DFT results

Calculations on VIrGe (P-42m) with r²SCAN yield a C33 of 263.7 GPa, a C44 of 78.43 GPa, a Poisson's ratio (Hill) of 0.338, a polycrystalline longitudinal sound velocity of 5.228 km s⁻¹, an aggregate shear-wave velocity VS of 2.587 km s⁻¹ and a ΘD (elastic) of 339.7 K.

Calculations on Sr2ZnH6 (P-3m1) with r²SCAN yield a theoretical Eg of 1.5 eV.

Calculations on C16H8N2 (P-1) (at a pressure of 1 GPa) with rVV10 yield a CBM effective mass of 1.91 m₀.

With PET-OMat-S (machine-learned potential), we obtain for MnPt3Ni4 (P4/mmm) (remark: not the ground state) a lowest zone-center optical phonon frequency (negative if imaginary) of 55.22 cm⁻¹.